Formula & Symmetry & System & Theory & Remark & Result \\
\hline
tetragonal calcium tungsten oxide (CaWO$_{4}$) & I4$_{1}$/a, no. 88 & Fe substituting for W, with 12.5% iron & DFT-HSE06 & - & cell parameter a 5.240 angstrom; lattice parameter c 11.45 angstrom; average distance from the impurity site to the 4 nearest atoms 1.634 angstrom; volumetric strain based on volume per atom -0.447 % \\
tetragonal Ir$_{2}$CuZn$_{5}$ & I4/mmm, no. 139 & Rh substituting for Ir, site fraction 1/8 & r2SCAN-L & - & electronic DOS in a window of about ±0.4 eV centered on the Fermi energy 0.339 states/eV per atom \\
tetragonal Hf$_{2}$TaNi (110) surface & P4/mmm, no. 123 & thickness t = 11.0 Å & r2SCAN+rVV10 & - & computed energy gap 0.00 eV \\
W$_{2}$SeTe$_{3}$ & - & Sb substituting for Te (site 1 of 3) in a sheet, site fraction 1/18 & optPBE-vdW & doubtful & workfunction 4.87 eV \\
orthorhombic Ti$_{2}$RuPt$_{5}$ & Pbam, no. 55 & neutral Pt antisite on the Ru site, 32-atom supercell & DFT-r2SCAN & - & electronic DOS in a window of about ±0.4 eV centered on the Fermi energy 0.472 states/eV per atom \\
tetragonal Ti$_{2}$MnIr$_{2}$CoAl$_{2}$ & P$\bar{4}$m2, no. 115 & - & r2SCAN+rVV10 & doubtful: the run may have ended in a false, metastable or unconverged electronic or spin state & electronic DOS in a window of about ±0.4 eV centered on the Fermi energy 0.626 states/eV per atom; spin polarisation near the Fermi level -11.33 %; maximum spin magnetic moment on a single atom 2.865 μ_B \\
orthorhombic AlBiO$_{4}$ (100) surface & Cmmm, no. 65 & thickness t = 13.0 Å & rev-vdW-DF2 & - & computed energy gap 0.00 eV \\
orthorhombic MoCo$_{5}$Pt$_{6}$ & Immm, no. 71 & - & PET-OMat-S (machine-learned potential) & - & formation energy from the elements -0.13 eV per atom \\